1. Br6LaNaSr in P3: DD-RSH-CAM computed E_g (direct) 6.441 eV
2. Sb2Se5Sn in P1, -0.8% biaxial strain parallel to (001): r²SCAN+D3(BJ) a 6.492 Å, unit-cell parameter b 6.792 Å, c-axis lattice parameter 7.027 Å, calculated density 4.754 g/cc, mean distance to the closest neighbouring atom 2.559 Å, min. Sn–1NN distance 2.541 Å
3. InGaAlBN4 in I-4: PET-MAD-S 1.6 (machine-learned potential) largest normal-mode wavenumber at the simulation cell's Brillouin-zone center 776.7 cm-1
4. CuHf2NZr in P4/mmm: PET-OMAD-S (machine-learned potential) lowest zone-center optical phonon frequency (negative if imaginary) 99.82 cm-1
5. CdO in Fm-3m, +2.4% biaxial strain in the (001) plane, other dimensions held: BLYP lowest zone-center optical phonon frequency (negative if imaginary) 141.5 cm-1
6. CdMg3Se4 in Pmm2: r2SCAN meta-GGA calculated density 3.868 g/cc, mean distance to the closest neighbouring atom 2.583 Å, a 4.244 Å, unit-cell parameter b 8.477 Å, c-axis lattice parameter 5.981 Å, mean distance between the selenium site and the 4 closest atoms 2.595 Å
7. ZrTiSe4Br4 in C2: r²SCAN+D3(BJ) cell volume per atom 27 Å³ per atom
8. BrCl5Cs2Pu in Cm: TM maximum spin magnetic moment on a single atom 4.293 μB